Calculated properties

Crystal & Space group & System & Theory & Remark & Result \\
\hline
α-quartz silica & - & P–H defect pair ($\mathrm{P_{Si}}$–$\mathrm{H_{i}}$), spin state with total moment 0 μB for defect charge +2 and 1 μB for defect charge +1 & r²SCAN & a lower electronic state was found; it has rearranged away from the named sites; one charge is never the lowest (negative U); the pair isn't bound at some charges; such values missed their lab check & relaxation energy (charge +2, from the geometry of charge +1) 4.13 eV \\
baddeleyite-type hafnium oxide & - & Sn–H defect pair ($\mathrm{Sn_{Hf}}$–$\mathrm{H_{i}}$), total magnetic moment 0 μB for q = -1 and 1 μB for q = -2, metastable configuration at q = -2 & HSE06 & one charge is never the lowest (negative U); the pair isn't bound at some charges; such values missed their lab check & relaxation energy (charge -1, from the geometry of charge -2) 1.33 eV; Huang Rhys factor (charge -1, from the geometry of charge -2) 25; effective phonon energy (charge -1, along the -1/-2 configuration coordinate) 48 meV; effective phonon energy (charge -2, along the -1/-2 configuration coordinate) 40 meV \\
cubic gallium phosphide & - & substitutional Sb on the Ga site ($\mathrm{Sb_{Ga}}$), spin state with total moment 0 μB for defect charge +2 and 1 μB for defect charge +1 & HSE06 & such values missed their lab check & relaxation energy (charge +2, from the geometry of charge +1) 0.27 eV; Huang Rhys factor (charge +2, from the geometry of charge +1) 10; effective phonon energy (charge +2, along the +2/+1 configuration coordinate) 26 meV; relaxation energy (charge +1, from the geometry of charge +2) 0.26 eV; Huang Rhys factor (charge +1, from the geometry of charge +2) 10; effective phonon energy (charge +1, along the +2/+1 configuration coordinate) 25 meV \\
monoclinic ZrO2 & P21/c & Zn on Zr's site, net spin 2 μB at charge +2 and 1 μB at charge +1 & HSE06 & the same atoms are lower as another defect; one charge is never the lowest (negative U); from an extrapolated curve; such values missed their lab check & relaxation energy (charge +2, from the geometry of charge +1) 1.18 eV; Huang Rhys factor (charge +2, from the geometry of charge +1) 36 \\
diamond cubic silicon & - & Ge–S defect pair ($\mathrm{Ge_{Si}}$–$\mathrm{S_{Si}}$), spin state with total moment 0 μB for defect charge +2 and 1 μB for defect charge +1 & DD-r2SCAN & such values missed their lab check & relaxation energy (charge +2, from the geometry of charge +1) 0.17 eV; Huang Rhys factor (charge +2, from the geometry of charge +1) 8.3; effective phonon energy (charge +2, along the +2/+1 configuration coordinate) 20 meV; relaxation energy (charge +1, from the geometry of charge +2) 0.09 eV; Huang Rhys factor (charge +1, from the geometry of charge +2) 5.0; effective phonon energy (charge +1, along the +2/+1 configuration coordinate) 17 meV \\
ordered Hf$_{0.5}$Zr$_{0.5}$O$_2$ & Pc, no. 7 & substitutional Ti on the Hf site ($\mathrm{Ti_{Hf}}$), spin state with total moment 1 μB for defect charge -1 and 2 μB for defect charge -2 & DD-r2SCAN & such values missed their lab check & relaxation energy (charge -1, from the geometry of charge -2) 0.99 eV; Huang Rhys factor (charge -1, from the geometry of charge -2) 16; effective phonon energy (charge -1, along the -1/-2 configuration coordinate) 55 meV; relaxation energy (charge -2, from the geometry of charge -1) 0.90 eV; Huang Rhys factor (charge -2, from the geometry of charge -1) 16; effective phonon energy (charge -2, along the -1/-2 configuration coordinate) 50 meV \\
rock-salt magnesium oxide & - & O self-interstitial ($\mathrm{O_{i}}$), spin state with total moment 0 μB for defect charge 0 and 1 μB for defect charge -1 & DD-r2SCAN & a lower electronic state was found; one charge is never the lowest (negative U); from an extrapolated curve; such values missed their lab check & relaxation energy (charge -1, from the geometry of charge 0) 4.44 eV; Huang Rhys factor (charge -1, from the geometry of charge 0) 57 \\
Si2N2O & Cmc21 & P on Si's site, net spin 1 μB at charge 0 and 0 μB at charge -1 & HSE06 & one charge is never the lowest (negative U); it has rearranged away from the named sites; such values missed their lab check & relaxation energy (charge 0, from the geometry of charge -1) 2.56 eV; relaxation energy (charge -1, from the geometry of charge 0) 2.40 eV \\
zinc-blende Si$_{0.5}$Ge$_{0.5}$ & F-43m, no. 216 & B–vacancy defect pair ($\mathrm{B_{Ge}}$–$\mathrm{V_{Si}}$), atomically ordered alloy, net magnetization 0 μB/cell (q = +1), 1 μB/cell (q = 0) & r²SCAN & one charge would lose its carrier to a band; depends on the cell's size; from an extrapolated curve; such values missed their lab check & relaxation energy (charge 0, from the geometry of charge +1) 0.07 eV; Huang Rhys factor (charge 0, from the geometry of charge +1) 7.2 \\
tetragonal SrTiO3 & I4/mcm & vacancy of Ti, net spin 1 μB at charge -3 and 0 μB at charge -4 & HSE06 & one charge is never the lowest (negative U); depends on the cell's size; may include a distortion of the host itself; from an extrapolated curve; such values missed their lab check & relaxation energy (charge -3, from the geometry of charge -4) 1.48 eV; Huang Rhys factor (charge -3, from the geometry of charge -4) 42 \\
zinc-blende AlAs & F-43m & Al on As's site, net spin 0 μB at charge +4 and 1 μB at charge +3 & r²SCAN & one charge is never the lowest (negative U); one charge would lose its carrier to a band; such values missed their lab check & relaxation energy (charge +4, from the geometry of charge +3) 0.44 eV; Huang Rhys factor (charge +4, from the geometry of charge +3) 21; effective phonon energy (charge +4, along the +4/+3 configuration coordinate) 19 meV; relaxation energy (charge +3, from the geometry of charge +4) 0.42 eV; Huang Rhys factor (charge +3, from the geometry of charge +4) 24; effective phonon energy (charge +3, along the +4/+3 configuration coordinate) 17 meV \\
bixbyite indium oxide & - & Sn–vacancy defect pair ($\mathrm{Sn_{In}}$–$\mathrm{V_{O}}$), In site with 6 O ligands, mean bond length 2.19 Å, net spin moment 1 μB when the charge is +2 and 0 μB when it is +1 & DD-r2SCAN & one charge is never the lowest (negative U); the pair isn't bound at some charges; such values missed their lab check & relaxation energy (charge +2, from the geometry of charge +1) 0.92 eV; Huang Rhys factor (charge +2, from the geometry of charge +1) 35; effective phonon energy (charge +2, along the +2/+1 configuration coordinate) 22 meV; effective phonon energy (charge +1, along the +2/+1 configuration coordinate) 22 meV \\
β-gallium oxide & C2/m, no. 12 & substitutional vanadium on the Ga site, Ga site with 6 O ligands, mean bond length 2.00 Å, net spin moment 1 μB when the charge is +1 and 2 μB when it is 0 & r²SCAN & such values missed their lab check & relaxation energy (charge +1, from the geometry of charge 0) 0.88 eV; Huang Rhys factor (charge +1, from the geometry of charge 0) 15; effective phonon energy (charge +1, along the +1/0 configuration coordinate) 54 meV; relaxation energy (charge 0, from the geometry of charge +1) 0.90 eV; Huang Rhys factor (charge 0, from the geometry of charge +1) 15; effective phonon energy (charge 0, along the +1/0 configuration coordinate) 52 meV \\
monoclinic IGZO & P2/m, no. 10 & Si–vacancy defect pair ($\mathrm{Si_{Ga}}$–$\mathrm{V_{In}}$), ordered-cation cell, In site, coordination number 6 (O), d$_{avg}$ = 2.19 Å, M = 1 μB (q = -1), M = 0 μB (q = -2) & DD-r2SCAN & such values missed their lab check & relaxation energy (charge -1, from the geometry of charge -2) 1.20 eV; Huang Rhys factor (charge -1, from the geometry of charge -2) 38; effective phonon energy (charge -1, along the -1/-2 configuration coordinate) 27 meV; relaxation energy (charge -2, from the geometry of charge -1) 1.32 eV; Huang Rhys factor (charge -2, from the geometry of charge -1) 37; effective phonon energy (charge -2, along the -1/-2 configuration coordinate) 32 meV \\
quartz-type germanium dioxide & - & substitutional Mg on the Ge site ($\mathrm{Mg_{Ge}}$), magnetic moment 4 μB in charge state +2 and 3 μB in charge state +1, metastable configuration in charge states +2 and +1 & HSE06 & the same atoms are lower as another defect; such values missed their lab check & relaxation energy (charge +2, from the geometry of charge +1) 1.03 eV; Huang Rhys factor (charge +2, from the geometry of charge +1) 34; effective phonon energy (charge +2, along the +2/+1 configuration coordinate) 24 meV; relaxation energy (charge +1, from the geometry of charge +2) 0.94 eV; Huang Rhys factor (charge +1, from the geometry of charge +2) 26; effective phonon energy (charge +1, along the +2/+1 configuration coordinate) 28 meV \\
wurtzite gallium nitride & - & Mg–Zn defect pair ($\mathrm{Mg_{Ga}}$–$\mathrm{Zn_{Ga}}$), spin state with total moment 2 μB for defect charge 0 and 1 μB for defect charge -1 & HISS & from an extrapolated curve; such values missed their lab check & relaxation energy (charge 0, from the geometry of charge -1) 0.59 eV; Huang Rhys factor (charge 0, from the geometry of charge -1) 18 \\
sphalerite zinc selenide & - & substitutional P on the Se site ($\mathrm{P_{Se}}$), spin state with total moment 0 μB for defect charge +1 and 1 μB for defect charge 0 & r²SCAN & one charge would lose its carrier to a band; such values missed their lab check & relaxation energy (charge 0, from the geometry of charge +1) 2.68 eV \\
2H-molybdenum disulfide & P6$_3$/mmc, no. 194 & substitutional C on the S site ($\mathrm{C_{S}}$), spin state with total moment 0 μB for defect charge 0 and 1 μB for defect charge -1 & HISS & such values missed their lab check & relaxation energy (charge 0, from the geometry of charge -1) 0.18 eV; Huang Rhys factor (charge 0, from the geometry of charge -1) 11; effective phonon energy (charge 0, along the 0/-1 configuration coordinate) 16 meV; relaxation energy (charge -1, from the geometry of charge 0) 0.48 eV; Huang Rhys factor (charge -1, from the geometry of charge 0) 13; effective phonon energy (charge -1, along the 0/-1 configuration coordinate) 35 meV \\
4H-SiC & P63mc & N on C's site next to O on C's site, on the hexagonal site of C and the quasi-cubic site of C, net spin 0 μB at charge +1 and 1 μB at charge 0, in a metastable form at charge +1 & HSE06 & one charge is never the lowest (negative U); such values missed their lab check & relaxation energy (charge +1, from the geometry of charge 0) 0.99 eV; Huang Rhys factor (charge +1, from the geometry of charge 0) 22; effective phonon energy (charge +1, along the +1/0 configuration coordinate) 43 meV; effective phonon energy (charge 0, along the +1/0 configuration coordinate) 34 meV; emission width at 0 K (hole capture at charge 0) 0.36 eV \\
zinc-blende GaAs & F-43m & Au on Ga's site, net spin 3 μB at charge +1 and 2 μB at charge 0 & r²SCAN & the spin is unsure; one charge would lose its carrier to a band; from an extrapolated curve; such values missed their lab check & relaxation energy (charge +1, from the geometry of charge 0) 0.11 eV; Huang Rhys factor (charge +1, from the geometry of charge 0) 9.6 \\
rutile SnO2 & P42/mnm & Si on Sn's site, net spin 1 μB at charge +1 and 0 μB at charge 0 & DD-r2SCAN & such values missed their lab check & relaxation energy (charge +1, from the geometry of charge 0) 1.15 eV; Huang Rhys factor (charge +1, from the geometry of charge 0) 35; effective phonon energy (charge +1, along the +1/0 configuration coordinate) 27 meV; relaxation energy (charge 0, from the geometry of charge +1) 1.43 eV; Huang Rhys factor (charge 0, from the geometry of charge +1) 42; effective phonon energy (charge 0, along the +1/0 configuration coordinate) 30 meV \\
zinc-blende cadmium telluride & - & substitutional As on the Te site ($\mathrm{As_{Te}}$), spin state with total moment 1 μB for defect charge 0 and 0 μB for defect charge -1 & HSE06 & one charge is never the lowest (negative U); from an extrapolated curve; such values missed their lab check & relaxation energy (charge 0, from the geometry of charge -1) 0.11 eV; Huang Rhys factor (charge 0, from the geometry of charge -1) 13 \\
hexagonal La2O3 & P-3m1 & C on O's site, net spin 2 μB at charge 0 and 1 μB at charge -1 & HSE06 & such values missed their lab check & relaxation energy (charge 0, from the geometry of charge -1) 0.74 eV; Huang Rhys factor (charge 0, from the geometry of charge -1) 22; effective phonon energy (charge 0, along the 0/-1 configuration coordinate) 25 meV; relaxation energy (charge -1, from the geometry of charge 0) 0.75 eV; Huang Rhys factor (charge -1, from the geometry of charge 0) 23; effective phonon energy (charge -1, along the 0/-1 configuration coordinate) 25 meV \\
anatase (titanium dioxide) & - & substitutional Cr on the Ti site ($\mathrm{Cr_{Ti}}$), spin state with total moment 2 μB for defect charge +2 and 1 μB for defect charge +1 & HSE06 & the same atoms are lower as another defect; the spin is unsure; from an extrapolated curve; such values missed their lab check & relaxation energy (charge +2, from the geometry of charge +1) 1.14 eV; Huang Rhys factor (charge +2, from the geometry of charge +1) 26 \\
beta-silicon nitride & - & B–vacancy defect pair ($\mathrm{B_{Si}}$–$\mathrm{V_{N}}$), N site with 3 Si ligands, mean bond length 1.73 Å, net spin moment 0 μB when the charge is 0 and 1 μB when it is -1 & HISS & one charge is never the lowest (negative U); such values missed their lab check & relaxation energy (charge 0, from the geometry of charge -1) 0.94 eV; Huang Rhys factor (charge 0, from the geometry of charge -1) 18; effective phonon energy (charge 0, along the 0/-1 configuration coordinate) 45 meV; relaxation energy (charge -1, from the geometry of charge 0) 0.89 eV; Huang Rhys factor (charge -1, from the geometry of charge 0) 17; effective phonon energy (charge -1, along the 0/-1 configuration coordinate) 44 meV \\
2H-WSe2 & P63/mmc & N on Se's site, net spin 1 μB at charge 0 and 0 μB at charge -1 & HSE06 & such values missed their lab check & relaxation energy (charge 0, from the geometry of charge -1) 0.03 eV; Huang Rhys factor (charge 0, from the geometry of charge -1) 1.4; effective phonon energy (charge 0, along the 0/-1 configuration coordinate) 19 meV; relaxation energy (charge -1, from the geometry of charge 0) 0.03 eV; Huang Rhys factor (charge -1, from the geometry of charge 0) 1.5; effective phonon energy (charge -1, along the 0/-1 configuration coordinate) 19 meV \\
wurtzite AlN & P63mc & Be on Al's site, net spin 1 μB at charge 0 and 0 μB at charge -1 & HSE06 & from an extrapolated curve; such values missed their lab check & relaxation energy (charge 0, from the geometry of charge -1) 1.04 eV; Huang Rhys factor (charge 0, from the geometry of charge -1) 20 \\
alpha-Al2O3 & R-3c & Ta on Al's site, net spin 1 μB at charge -3 and 0 μB at charge -4, in a metastable form at charge -4 & HSE06 & one charge is never the lowest (negative U); such values missed their lab check & relaxation energy (charge -3, from the geometry of charge -4) 1.24 eV; Huang Rhys factor (charge -3, from the geometry of charge -4) 25; effective phonon energy (charge -3, along the -3/-4 configuration coordinate) 40 meV; relaxation energy (charge -4, from the geometry of charge -3) 1.17 eV; Huang Rhys factor (charge -4, from the geometry of charge -3) 24; effective phonon energy (charge -4, along the -3/-4 configuration coordinate) 39 meV \\
tetragonal hafnium silicate & I4$_1$/amd, no. 141 & substitutional Ge on the Hf site ($\mathrm{Ge_{Hf}}$), spin state with total moment 0 μB for defect charge 0 and 1 μB for defect charge -1 & DD-r2SCAN & one charge is never the lowest (negative U); such values missed their lab check & relaxation energy (charge 0, from the geometry of charge -1) 1.63 eV; Huang Rhys factor (charge 0, from the geometry of charge -1) 43; effective phonon energy (charge 0, along the 0/-1 configuration coordinate) 33 meV; relaxation energy (charge -1, from the geometry of charge 0) 1.94 eV; Huang Rhys factor (charge -1, from the geometry of charge 0) 54; effective phonon energy (charge -1, along the 0/-1 configuration coordinate) 32 meV \\